DFT results

1. AuRaF6 (P-1): r²SCAN V_zz(Ra) -19.2 ×10²¹ V/m², η of the EFG at Ra 0.39